Simulation summary

- La6PtRh3 (P21/m, #11): r2SCAN meta-GGA La 5d orbital occupancy per atom 2.1, occupied La 5d band center relative to the Fermi level -2.07 eV, La 4f orbital occupancy per atom 0.2, occupied La 4f band center relative to the Fermi level -2.23 eV, Rh 4d orbital occupancy per atom 8.3, occupied Rh 4d band center relative to the Fermi level -2.68 eV